At the unimolecular rate theory on ωB97M(2)//PBE0-D3(BJ) level, gaseous CH3CH2NH2 (at 10 Pa with 100 Pa N₂ as the bath gas) (remark: the same calculation in ωB97M-V missed its lab check on main-group rates) shows a log10 of the total one-step unimolecular decomposition rate in s⁻¹ (100 °C) of -26.8, a log10 of the total one-step unimolecular decomposition rate in s⁻¹ (200 °C) of -18.3, a log10 of the total one-step unimolecular decomposition rate in s⁻¹ (300 °C) of -12.6, a log10 of the total one-step unimolecular decomposition rate in s⁻¹ (400 °C) of -8.3 and a temperature at which the total one-step unimolecular decomposition rate reaches 0.01 s⁻¹ of 640 °C.